DFT results

Calculations on Cs2TlBiBr6 (space group Fm-3m) (+0.75% (001) biaxial strain) with PET-OMat-S (machine-learned potential) yield a strain energy of 0.513 meV/atom and a mean in-plane stress σ∥ (positive = tensile) of 0.242 GPa.
With PBEsol, we obtain for AlSb (space group F-43m) (-1.6% strain applied along the [110] axis) a strain energy of 1.850 meV/atom and a uniaxial stress (+ tensile, − compressive) of -1.280 GPa.